First-principles data

crystal & case & functional & remark & result \\
\hline
(0001) face of β-Si$_{3}$N$_{4}$ bearing 6.0 NH$_{2}$ and 6.0 NH per 100 Å² & reaction N-Zr(C5H5)(NH2)2* + NH3 → N-Zr(NH2)3* + CpH (co-reactant's ligand exchange; following N-H* + ZrCp(NMe2)3 → N-Zr(C5H5)(NMe2)2* + HNMe2 and then N-Zr(C5H5)(NMe2)2* + NH3 → N-Zr(C5H5)(NH2)(NMe2)* + HNMe2 and then N-Zr(C5H5)(NH2)(NMe2)* + NH3 → N-Zr(C5H5)(NH2)2* + HNMe2; the grafted Zr is bonded to one NH of the surface), 1.50 nm² cell & r2SCAN+rVV10 & - & H-C distance at the transition state (a bond that the reaction forms) 1.24 Å; Zr-N distance at the transition state (a bond that the reaction forms) 2.17 Å; N-H distance at the transition state (a bond that the reaction breaks) 1.60 Å; Zr-C distance at the transition state (a bond that the reaction breaks, shortest of 5) 2.79 Å; Zr-C distance at the transition state (a bond that the reaction breaks, longest of 5) 3.80 Å; lower bound on the transition state's imaginary frequency 497 cm-1 \\
monoclinic HfO$_{2}$($\bar{1}$11) ALD starting surface with 2.3 terminal hydroxyls and 2.3 bridging hydroxyls (OH) per nm² & reaction O-H* + Mn(EtCp)2 → O-Mn(EtCp)* + EtCpH (first ligand exchange), 1.31 nm² cell & r2SCAN+rVV10 & crowded by its periodic images & H-C distance at the transition state (a bond that the reaction forms) 1.36 Å; Mn-O distance at the transition state (a bond that the reaction forms) 2.15 Å; O-H distance at the transition state (a bond that the reaction breaks) 1.31 Å; Mn-C distance at the transition state (a bond that the reaction breaks, shortest of 5) 2.39 Å; Mn-C distance at the transition state (a bond that the reaction breaks, longest of 5) 3.25 Å; lower bound on the transition state's imaginary frequency 1076 cm-1 \\
2×1-reconstructed diamond(001) surface, otherwise fully H-terminated & reaction H(g) + CH3* → CH4(g) (abstraction by a radical) at a surface C atom, a neighbouring C bears H, 1.01 nm² cell & r2SCAN+rVV10 & - & H-C distance at the transition state (a bond that the reaction forms) 1.45 Å; C-C distance at the transition state (a bond that the reaction breaks) 1.88 Å; lower bound on the transition state's imaginary frequency 1290 cm-1 \\